[SevenNet-0 (machine-learned potential)] Zn3Cd2S3Se2 (space group R3m), biaxially strained by +1.6% in the (0001) plane: strain energy = 3.813 meV per atom, average in-plane stress (σ_xx + σ_yy)/2 (tensile > 0) = 1.570 GPa